First-principles data

ordered In$_{0.25}$Ga$_{0.75}$P$_{0.5}$As$_{0.5}$ in P3m1, no. 156 (under an applied pressure of 2 GPa) was studied in hybrid DFT (HSE06), where its V/N equals 22.4 A^3/atom. MgLaAg$_2$Hg$_2$ in P$\bar{3}$m1, no. 164 was studied in r2SCAN+D3(BJ), where its V/N equals 22.7 A^3/atom. Cs$_2$Rb$_2$TeHI in Imm2, no. 44 was studied in DFT (PBEsol), where its V/N equals 42.5 A^3/atom. Within hybrid DFT (HSE06), MgZrIrCo in F$\bar{4}$3m, no. 216 is found to have a V/N of 15.3 A^3/atom.